Calculated properties

compound & symmetry & functional & energy relative to the composition-weighted average of Si2N2O and Ge2N2O in their Cmc21 forms [meV per atom] \\
\hline
SiGe3N4O2 & P1 & MS1 & 2.041 \\